transition-state theory on HSE06-D3(BJ)//r²SCAN+rVV10 (no better than guessing on published processes) gives the initial uptake of (cyclopentadienyl)trimethoxohafnium with no inhibitor on H-terminated Si(100)-(2×1) (one H per dimer atom) vs. a-SiO2 (4.1 OH/nm²) (precursor partial pressure 10 Pa) (remark: r2SCAN+rVV10 missed its lab check on sticking probabilities; first steps on ideal surfaces, not a film's selectivity; one patch of a glass that a learned potential made; the limits are for a further step that takes 1 s or no time; the slab has a lower form; this approach missed its lab check on selectivity) a lower limit of log10 of the uptake rate on H-terminated Si over that on SiO2 (150 °C) of -13.5, a lower limit of log10 of the uptake rate on H-terminated Si over that on SiO2 (250 °C) of -12.5, a lower limit of log10 of the uptake rate on H-terminated Si over that on SiO2 (350 °C) of -11.3, a upper limit of log10 of the uptake rate on H-terminated Si over that on SiO2 (150 °C) of -9.2, a upper limit of log10 of the uptake rate on H-terminated Si over that on SiO2 (250 °C) of -9.0 and a upper limit of log10 of the uptake rate on H-terminated Si over that on SiO2 (350 °C) of -8.4.